DFT results

PdBaO₃ (space group P6₃/mmc) by r2SCAN + spin-orbit coupling => spin splitting of the valence band 0.00 meV, k-linear spin-splitting coefficient of the valence band 0.00 eV Å, energy separation of the spin-split conduction bands 0.00 meV, conduction-band spin-splitting coefficient α 0.00 eV Å
C₃₀H₂₆F₈S₂ (space group P1̄) by r2SCAN + spin-orbit coupling => spin splitting of the valence band 0.00 meV, k-linear spin-splitting coefficient of the valence band 0.00 eV Å, energy separation of the spin-split conduction bands 0.00 meV, conduction-band spin-splitting coefficient α 0.00 eV Å
AgAlP2S6 (space group Fdd2) by r2SCAN + spin-orbit coupling => spin splitting of the valence band 2 meV, energy separation of the spin-split conduction bands 0.00 meV
BiTl₃Cl₆ (space group P4₂/m) by r2SCAN + spin-orbit coupling => spin splitting of the valence band 0.00 meV, k-linear spin-splitting coefficient of the valence band 0.00 eV Å, energy separation of the spin-split conduction bands 0.00 meV, conduction-band spin-splitting coefficient α 0.00 eV Å
Sn₃Ti₇O₂₀ (space group Cmmm) by r2SCAN + spin-orbit coupling => spin splitting of the valence band 0.00 meV, k-linear spin-splitting coefficient of the valence band 0.00 eV Å, energy separation of the spin-split conduction bands 0.00 meV, conduction-band spin-splitting coefficient α 0.00 eV Å
C₆H₉N₂O₅P (space group Cc) by r2SCAN + spin-orbit coupling => spin splitting of the valence band 0.00 meV, energy separation of the spin-split conduction bands 0.00 meV
Sr₃B₆O₁₃H₂ (space group P1̄) by r2SCAN + spin-orbit coupling => spin splitting of the valence band 0.00 meV, k-linear spin-splitting coefficient of the valence band 0.00 eV Å, energy separation of the spin-split conduction bands 0.00 meV, conduction-band spin-splitting coefficient α 0.00 eV Å
C₁₈H₄Cl₄N₄S₄ (space group P1̄) by r2SCAN + spin-orbit coupling => spin splitting of the valence band 0.00 meV, k-linear spin-splitting coefficient of the valence band 0.00 eV Å, energy separation of the spin-split conduction bands 0.00 meV, conduction-band spin-splitting coefficient α 0.00 eV Å
Cu₂Sr₅O₈ (space group I4/mmm) by r2SCAN + spin-orbit coupling => spin splitting of the valence band 0.00 meV, k-linear spin-splitting coefficient of the valence band 0.00 eV Å, energy separation of the spin-split conduction bands 0.00 meV, conduction-band spin-splitting coefficient α 0.00 eV Å
Ba₃PoSe₂ (space group P3̄m1) by r2SCAN + spin-orbit coupling => spin splitting of the valence band 0.00 meV, k-linear spin-splitting coefficient of the valence band 0.00 eV Å, energy separation of the spin-split conduction bands 0.00 meV, conduction-band spin-splitting coefficient α 0.00 eV Å
K2Cu2ZrTe4 (space group C222) by r2SCAN + spin-orbit coupling => spin splitting of the valence band 10 meV, k-linear spin-splitting coefficient of the valence band 0.18 eV Å, energy separation of the spin-split conduction bands 0.00 meV, conduction-band spin-splitting coefficient α 0.18 eV Å
CdK₂Cl₃F (space group Immm) by r2SCAN + spin-orbit coupling => spin splitting of the valence band 0.00 meV, k-linear spin-splitting coefficient of the valence band 0.00 eV Å, energy separation of the spin-split conduction bands 0.00 meV, conduction-band spin-splitting coefficient α 0.00 eV Å
TaAsO₄ (space group Pc) by r2SCAN + spin-orbit coupling => spin splitting of the valence band 6 meV, k-linear spin-splitting coefficient of the valence band 0.10 eV Å, energy separation of the spin-split conduction bands 63 meV
SnCdAg₂Se₃S (space group Cm) by r2SCAN + spin-orbit coupling => spin splitting of the valence band 8 meV, k-linear spin-splitting coefficient of the valence band 0.35 eV Å, energy separation of the spin-split conduction bands 4 meV, conduction-band spin-splitting coefficient α 0.52 eV Å
β-tellurium(VI) oxide by r2SCAN + spin-orbit coupling => spin splitting of the valence band 0.00 meV, k-linear spin-splitting coefficient of the valence band 0.00 eV Å, energy separation of the spin-split conduction bands 0.00 meV, conduction-band spin-splitting coefficient α 0.00 eV Å
PtRbAtO₆ (space group P312) by r2SCAN + spin-orbit coupling => spin splitting of the valence band 110 meV, energy separation of the spin-split conduction bands 260 meV